{"compound": "W(110) with 0.5 ML O in threefold hollows (2×1) versus amorphous SiO2 with 4.1 OH per nm²", "system": "initial uptake of RuO4 with no inhibitor, under 10 Pa of precursor", "method": "transition-state theory on optB88-vdW//r²SCAN+rVV10 (no better than guessing on published processes)", "remark": "r2SCAN+rVV10 missed its lab check on sticking probabilities; first steps on ideal surfaces, not a film's selectivity; one patch of a glass that a learned potential made; the limits are for a further step that takes 1 s or no time; the slab has a lower form; this approach missed its lab check on selectivity; uptake on O-covered W may be too high", "lower bound on log10 of the O/W-to-SiO2 uptake rate ratio (150 °C)": 10.1, "lower bound on log10 of the O/W-to-SiO2 uptake rate ratio (250 °C)": 9.0, "lower bound on log10 of the O/W-to-SiO2 uptake rate ratio (350 °C)": 8.2, "upper limit of log10 of the uptake rate on oxygen-covered tungsten over that on SiO2 at 150 °C": 22.2, "upper limit of log10 of the uptake rate on oxygen-covered tungsten over that on SiO2 at 250 °C": 21.1, "upper limit of log10 of the uptake rate on oxygen-covered tungsten over that on SiO2 at 350 °C": 20.3}